Computed values

- half-Heusler HfPtPb in F-43m: r2SCAN meta-GGA average electron effective mass 0.72 m_e
- Ta6WMo in I4/mmm, (100) surface, 11.4 Å film: DFT (PBEsol) work function Φ 4.8 eV
- BaTiO3 in P21/m, (001) surface, 6.3 Å film: GW (G₀W₀@r2SCAN) (remark: doubtful) calculated Eg^dir 6.442 eV [measured: bulk BaTiO3 (tetragonal, P4mm): smallest direct gap = 3.05 eV (single crystal, 298 K, from k^2 extrapolation, optical absorption edge)]
- BaBi2O4 (barium bismuth oxide) in C2/m: r2SCAN+D3(BJ) atomic volume 19 A^3/atom
- mercury chromium selenide in I41/amd, Al_Hg center, 1 in 4: r2SCAN+rVV10 electronic DOS in a window of about ±0.4 eV centered on the Fermi energy 0.179 states/eV per atom, spin polarization around the Fermi energy 83.14 %, total spin magnetic moment of the cell 24.82 μB, highest spin magnetic moment among all atomic sites 3.164 μB
- ScNiGa4 in P21/m: r2SCAN+rVV10+SOC electronic DOS in a window of about ±0.4 eV centered on the Fermi energy 0.275 states/eV per atom
- BaHOBr in Pnma, (0 1 0) slab, 10.8 Å film: HLE17 E_vac − E_CBM 1.6 eV
- intermetallic Ag2Cu5 in R-3m, (0001) slab, 14.8 Å film: vdW-DF2 electronic DOS in a window of about ±0.2 eV centered on the Fermi energy 0.290 states/eV per atom
- InSb3S6 in Cmc21, isolated sheet, 1 layer: HSE06+D3 cleaving energy 0.3 J/m²
- intermetallic TiNb2Mo in Fm-3m: SG4 electronic DOS in a window of about ±0.2 eV centered on the Fermi energy 1.513 states/eV per atom, mean magnitude of the group velocity on the Fermi surface 4.401 10⁵ m/s
- ZrSn4S2Se8 in Cm, isolated sheet, 2 layers: r2SCAN+D3(BJ) E_vac − E_CBM 5.7 eV
- Cs2NaCrF6 (cesium sodium chromium fluoride) in Fm-3m, (1 1 0) slab, 6.1 Å film: r2SCAN+rVV10 E_vac − E_CBM 1.8 eV
- Hf4AlC2Se in P-6m2, Te substituting for Se, 1 in 4: DFT (PBEsol) ΔE_sub 1.8 eV
- HfTi3Cr3N7 (hafnium titanium chromium nitride) in I4mm, O_N center (site 6 of 7), 14.3% O: MGGAC (remark: not the ground state) electronic DOS in a window of about ±0.4 eV centered on the Fermi energy 0.360 states/eV per atom, spin polarization around the Fermi energy 10.48 %, total spin magnetic moment of the cell 8.579 μB, highest spin magnetic moment among all atomic sites 3.335 μB
- Fe13SnGe2 (iron tin germanide) in P4/mmm: SCAN+rVV10 electronic DOS in a window of about ±0.4 eV centered on the Fermi energy 0.651 states/eV per atom, spin polarization around the Fermi energy -44.98 %, highest spin magnetic moment among all atomic sites 2.762 μB
- Mg2CdZnO4 (magnesium cadmium zinc oxide) in I-42m, (1 0 0) slab, 11.8 Å film: r2SCAN+D3(BJ)-ATM IP 6.3 eV
- HfTe (hafnium telluride) in P4/nmm, Bi_Hf center, 1 in 16: DFT-LDA (remark: doubtful: it includes the strain energy of another functional's geometry) ΔE_sub 2.1 eV
- WTi3O8 (tungsten titanium oxide) in Immm: MACE-MPA-0 (machine-learned potential) (remark: without LO-TO splitting) top zone-centre optical mode 688 cm-1
- 8H-zinc sulfide in P63mc, Hg_Zn center (site 2 of 4), 12.5% Hg: DFT-LDA calculated largest Eg near the Fermi energy 0.922 eV, calculated electronic gap between occupied and empty levels 0.922 eV [measured: undoped ZnS (8H, P63mc): band gap = 3.83 eV]
- RuPSe in P21/c, (0 1 0) slab, 5.9 Å film: r2SCAN+D3(BJ)-ATM surface formation energy 1.4 J/m²
- TaMoSi (tantalum molybdenum silicide) in Ima2: PET-OMat-S (machine-learned potential) (remark: without LO-TO splitting) top zone-centre optical mode 439 cm-1
- intermetallic Sc4CoNi3 in P4/mmm: BEEF-vdW electronic DOS in a window of about ±0.2 eV centered on the Fermi energy 0.628 states/eV per atom, spin polarization around the Fermi energy 1.93 %, highest spin magnetic moment among all atomic sites 0.568 μB
- SrH4O2Cl2 in C2/c, Se_Cl center, 1 in 8: RS-DDH (remark: doubtful) calculated largest Eg near the Fermi energy 3.505 eV
- germanium monoxide in Pca21, H_O center, 1 in 16: HSE06 hybrid DFT (remark: doubtful) calculated largest Eg near the Fermi energy 1.032 eV